Within DFT (r2SCAN), Ho3Pd2Ga9 (space group Immm) is found to have a mean Bader basin volume (Ho) of 16.5 Å³, a mean Bader basin volume (Pd) of 19.6 Å³ and a mean Bader basin volume (Ga) of 17.7 Å³.
Within DFT (r2SCAN), Cs2AgP2O7 (space group Cc) is found to have a mean Bader basin volume (Cs) of 37.6 Å³, a mean Bader basin volume (Ag) of 18.9 Å³, a mean Bader basin volume (P) of 3.0 Å³ and a mean Bader basin volume (O) of 17.5 Å³.
Within DFT (r2SCAN), V2Ni8Pt (space group C2/m) is found to have a mean Bader basin volume (V) of 9.0 Å³, a mean Bader basin volume (Ni) of 11.1 Å³ and a mean Bader basin volume (Pt) of 17.0 Å³.
HfZrP2 (space group P-3m1) was studied in DFT (r2SCAN), where its mean Bader basin volume (Hf) equals 13.3 Å³, its mean Bader basin volume (Zr) equals 13.6 Å³ and its mean Bader basin volume (P) equals 23.2 Å³.
Within DFT (r2SCAN), YPd7Au4 (space group P-1) is found to have a mean Bader basin volume (Y) of 12.8 Å³, a mean Bader basin volume (Pd) of 16.2 Å³ and a mean Bader basin volume (Au) of 17.9 Å³.
MgB2C2 (space group Pnnm) was studied in DFT (r2SCAN), where its mean Bader basin volume (Mg) equals 5.0 Å³, its mean Bader basin volume (B) equals 3.3 Å³ and its mean Bader basin volume (C) equals 17.2 Å³.
Ti6NS2 (space group C2/m) was studied in DFT (r2SCAN), where its mean Bader basin volume (Ti) equals 12.2 Å³, its mean Bader basin volume (N) equals 11.5 Å³ and its mean Bader basin volume (S) equals 18.8 Å³.
Within DFT (r2SCAN), AuAlSn (space group P4/nmm) is found to have a mean Bader basin volume (Au) of 29.2 Å³, a mean Bader basin volume (Al) of 7.7 Å³ and a mean Bader basin volume (Sn) of 23.3 Å³.
Zr6RuIr5 (space group P2/m) was studied in DFT (r2SCAN), where its mean Bader basin volume (Zr) equals 12.7 Å³, its mean Bader basin volume (Ru) equals 20.6 Å³ and its mean Bader basin volume (Ir) equals 23.2 Å³.
Within r2SCAN+rVV10, Sr2CaAs2 (space group Ibam) is found to have a mean Bader basin volume (Sr) of 22.4 Å³, a mean Bader basin volume (Ca) of 15.5 Å³ and a mean Bader basin volume (As) of 49.3 Å³.
Ti2RuRh (space group Fm-3m) was studied in DFT (r2SCAN), where its mean Bader basin volume (Ti) equals 9.3 Å³, its mean Bader basin volume (Ru) equals 19.9 Å³ and its mean Bader basin volume (Rh) equals 19.6 Å³.
hausmannite (Mn3O4) was studied in r2SCAN+U, where its mean Bader basin volume (Mn) equals 9.3 Å³ and its mean Bader basin volume (O) equals 12.8 Å³.
Hf2RhIrAs2 (space group Pm) was studied in DFT (r2SCAN), where its mean Bader basin volume (Hf) equals 13.9 Å³, its mean Bader basin volume (Rh) equals 19.9 Å³, its mean Bader basin volume (Ir) equals 22.5 Å³ and its mean Bader basin volume (As) equals 20.8 Å³.
InAlWO6 (space group P-31c) was studied in DFT (r2SCAN), where its mean Bader basin volume (In) equals 11.7 Å³, its mean Bader basin volume (Al) equals 3.1 Å³, its mean Bader basin volume (W) equals 8.5 Å³ and its mean Bader basin volume (O) equals 12.6 Å³.
Ti9Cr4Ni (space group P6_3/mmc) was studied in DFT (r2SCAN), where its mean Bader basin volume (Ti) equals 13.6 Å³, its mean Bader basin volume (Cr) equals 18.6 Å³ and its mean Bader basin volume (Ni) equals 21.8 Å³.
Within DFT (r2SCAN), La2H4Se (space group R-3m) is found to have a mean Bader basin volume (La) of 20.4 Å³, a mean Bader basin volume (H) of 9.2 Å³ and a mean Bader basin volume (Se) of 30.3 Å³.
Within r2SCAN+rVV10, C8H11CdN9O10 (space group P-1) is found to have a mean Bader basin volume (Cd) of 14.0 Å³, a mean Bader basin volume (C) of 6.9 Å³, a mean Bader basin volume (O) of 14.4 Å³, a mean Bader basin volume (N) of 11.3 Å³ and a mean Bader basin volume (H) of 3.2 Å³.
Within DFT (r2SCAN), LaAlGe2 (space group Cmcm) is found to have a mean Bader basin volume (La) of 23.8 Å³, a mean Bader basin volume (Al) of 9.6 Å³ and a mean Bader basin volume (Ge) of 28.3 Å³.
Ta2CrB2 (space group P4/mbm) was studied in DFT (r2SCAN), where its mean Bader basin volume (Ta) equals 12.4 Å³, its mean Bader basin volume (Cr) equals 11.1 Å³ and its mean Bader basin volume (B) equals 10.2 Å³.
Within DFT (r2SCAN), PdPtZn (space group Pm) is found to have a mean Bader basin volume (Pd) of 15.3 Å³, a mean Bader basin volume (Pt) of 17.4 Å³ and a mean Bader basin volume (Zn) of 10.6 Å³.
Ca8Pd2Au3 (space group Cmmm) was studied in DFT (r2SCAN), where its mean Bader basin volume (Ca) equals 16.7 Å³, its mean Bader basin volume (Pd) equals 49.6 Å³ and its mean Bader basin volume (Au) equals 42.6 Å³.
Within DFT (r2SCAN), SrY4Zn5 (space group P4/mmm) is found to have a mean Bader basin volume (Sr) of 21.1 Å³, a mean Bader basin volume (Y) of 17.8 Å³ and a mean Bader basin volume (Zn) of 29.1 Å³.
Within r2SCAN+U, Ru-1212 (Sr2GdCu2RuO8) (space group P4/mmm) is found to have a mean Bader basin volume (Sr) of 16.4 Å³, a mean Bader basin volume (Gd) of 13.6 Å³, a mean Bader basin volume (Cu) of 9.3 Å³, a mean Bader basin volume (Ru) of 9.4 Å³ and a mean Bader basin volume (O) of 12.1 Å³.
YPdPt2Ga2 (space group P-3m1) was studied in DFT (r2SCAN), where its mean Bader basin volume (Y) equals 14.7 Å³, its mean Bader basin volume (Pd) equals 16.3 Å³, its mean Bader basin volume (Pt) equals 23.7 Å³ and its mean Bader basin volume (Ga) equals 13.0 Å³.
TaGa2Al (space group I4/mmm) was studied in DFT (r2SCAN), where its mean Bader basin volume (Ta) equals 19.1 Å³, its mean Bader basin volume (Ga) equals 16.1 Å³ and its mean Bader basin volume (Al) equals 10.7 Å³.
Within DFT (r2SCAN), Hf3Ni2Si4 (space group C2/m) is found to have a mean Bader basin volume (Hf) of 13.6 Å³, a mean Bader basin volume (Ni) of 14.0 Å³ and a mean Bader basin volume (Si) of 16.3 Å³.
Pt15Zn4Sn (space group P4/mmm) was studied in DFT (r2SCAN), where its mean Bader basin volume (Pt) equals 16.6 Å³, its mean Bader basin volume (Zn) equals 9.7 Å³ and its mean Bader basin volume (Sn) equals 13.3 Å³.
BiCrWO6 (space group P42nm) was studied in r2SCAN+U, where its mean Bader basin volume (Bi) equals 16.6 Å³, its mean Bader basin volume (Cr) equals 8.1 Å³, its mean Bader basin volume (W) equals 8.8 Å³ and its mean Bader basin volume (O) equals 12.9 Å³.
Within DFT (r2SCAN), NaBa4B3N6 (space group Im-3m) is found to have a mean Bader basin volume (Na) of 8.4 Å³, a mean Bader basin volume (Ba) of 25.2 Å³, a mean Bader basin volume (B) of 4.0 Å³ and a mean Bader basin volume (N) of 21.1 Å³.
Within DFT (r2SCAN), Ca5YZn6 (space group Cmmm) is found to have a mean Bader basin volume (Ca) of 15.3 Å³, a mean Bader basin volume (Y) of 18.5 Å³ and a mean Bader basin volume (Zn) of 32.1 Å³.
Tm2OS2 (space group P21/c) was studied in DFT (r2SCAN), where its mean Bader basin volume (Tm) equals 13.6 Å³, its mean Bader basin volume (O) equals 12.5 Å³ and its mean Bader basin volume (S) equals 26.0 Å³.
Within DFT (r2SCAN), BaCaCu2As2 (space group P-3m1) is found to have a mean Bader basin volume (Ba) of 26.6 Å³, a mean Bader basin volume (Ca) of 13.6 Å³, a mean Bader basin volume (Cu) of 17.7 Å³ and a mean Bader basin volume (As) of 29.1 Å³.